Computed values

YPdSn (Pnma, orthorhombic), (1 0 0) surface, Y-terminated, with PdSn beneath / r²SCAN / outward relaxation of surface Y atoms relative to the slab center: -0.35 Å
FePt4 (I4/m, tetragonal), (1 2 1) surface, FePt4-terminated, with FePt4 beneath / r²SCAN / outward relaxation of surface Pt atoms relative to the slab center: 0.00 Å / outward relaxation of surface Fe atoms relative to the slab center: -0.12 Å